{"formula": "amorphous SiO2 with 4.1 OH per nm²", "case": "Si atom (in a molecule with no bond to the surface; bonded to 3 O and C) of intact adsorbed Si(nPr)(OMe)3, coverage 0.69 per nm²", "xc": "r2SCAN ΔSCF on r2SCAN+rVV10 geometries", "remark": "not checked against measurements; one small patch, and a learned potential made the glass; the surface is metastable, as it has a lower form", "core-level Si 2p3/2 binding-energy shift (relative to Si bonded to 3 O and C in gaseous Si(nPr)(OMe)3) [eV]": 0.33, "initial-state part of the Si 2p3/2 shift (relative to Si bonded to 3 O and C in gaseous Si(nPr)(OMe)3) [eV]": 0.97, "final-state (screening) part of the Si 2p3/2 shift (relative to Si bonded to 3 O and C in gaseous Si(nPr)(OMe)3) [eV]": -0.64}
{"formula": "clean Ru(0001) surface", "case": "Si atom (in Cl2Si; bonded to 2 Cl, and to 3 Ru of the surface) of reacted Si2Cl6 (split into ClSi (on Ru), 3 × Cl (on Ru) and Cl2Si (on Ru)), adsorbate coverage of 0.99 per nm²", "xc": "RPBE ΔSCF on r2SCAN+rVV10 geometries", "remark": "not checked against measurements; other products may be lower", "ΔBE(Si 2p3/2) vs. Si bonded to 3 Cl and Si in Si2Cl6(g) after adding Φ of the adsorbate-free surface [eV]": -3.50}
{"formula": "(0001) surface of β-Si3N4 with NH2 and NH coverages of 6.0 and 6.0 nm⁻²", "case": "Si atom (in C2H9N2Si; bonded to H and 2 N, and to N of the surface) of the adsorbed product of the step N-SiH(NMe2)2* + NH3 → N-SiH(NH2)(NMe2)* + HNMe2 (earlier: SiH(NMe2)3 binds at N-H and loses NMe2 as HNMe2), adsorbate coverage of 0.67 per nm²", "xc": "PBEsol ΔSCF on r2SCAN+rVV10 geometries", "remark": "not checked against measurements; the product may have lower forms", "core-level Si 2p3/2 binding-energy shift (relative to Si bonded to H and 3 N in gaseous SiH(NMe2)3) [eV]": -1.09}
{"formula": "hydrogen-terminated silicon (111) with one hydrogen atom on each outermost silicon atom", "case": "Si atom (in C3H9Si; bonded to 3 C, and to Si of the surface) of the adsorbed product of the step Si-H* + SiMe3(NMe2) → Si-SiMe3* + HNMe2, adsorbate coverage of 0.87 per nm²", "xc": "r2SCAN ΔSCF on r2SCAN+rVV10 geometries", "remark": "not checked against measurements; the product may have lower forms", "Si 2p3/2 core-level shift (CLS) referenced to Si with one N and 3 C neighbors in the free SiMe3(NMe2) molecule [eV]": -1.29, "initial-state part of the Si 2p3/2 shift (relative to Si bonded to N and 3 C in gaseous SiMe3(NMe2)) [eV]": 0.65, "final-state (screening) part of the Si 2p3/2 shift (relative to Si bonded to N and 3 C in gaseous SiMe3(NMe2)) [eV]": -1.94}